DFT results

r2SCAN+rVV10 run on Rb2S5 (space group P212121) finished: G-modulus = 8.4 GPa, E-modulus = 21.4 GPa, ν = 0.28, ρ_calc = 2.83 g/cm³, bulk modulus B = 16.2 GPa, universal anisotropy index (5G_V/G_R + K_V/K_R − 6) = 0.26 [experimental value: density 2.67 g/cm³]
r2SCAN+U run on WO2 (space group Fm-3m) finished: bulk-to-shear modulus ratio = 1.62, v_l = 6.89 km s⁻¹, shear sound velocity = 4.01 km s⁻¹, mean sound speed = 4.45 km s⁻¹, Debye temperature T_D = 612 K, κ_L,min = 1.8 W/(m K)